Simulation summary

formula, theory, electronic density of states near the Fermi level (within about 0.4 eV) [states/eV per atom]
G-phase MnAl₁₂, rev-vdW-DF2, 0.305